DFT results

- CaCu$_{2}$O$_{8}$Sb$_{2}$Sr$_{2}$ (I4/mmm, no. 139): HSE06 calculated band gap 0.00 eV
- PbSi$_{7}$ (Pm, no. 6), at the lattice parameters of GeSi$_{7}$: WC calculated band gap 0.00 eV